Computed values

When a (001)-oriented surface of sodium monophosphide (NaP) [P212121, no. 19] (10.0 Å film) is calculated with HSE06 hybrid DFT, the calculated VBM–CBM gap is 1.67 eV.